Simulation summary

Crystal & Symmetry & Theory & Calculated band gap [eV] \\
\hline
Ag2MgSiS4 & Pmn21 & an optimally tuned hybrid with spin-orbit coupling & 3.44 \\